When N on O's site with added H near the interface of amorphous SiO2 on amorphous InGaZnO4 (1.3 Å into the amorphous InGaZnO4 from interface 1) is calculated with HSE06 (remark: one site in one model; not checked against measurements), the binding energy versus interstitial H 6.0 Å into amorphous InGaZnO4, positive if bound, n-type limit with E_F at the a-InGaZnO4 CBM is 1.32 eV.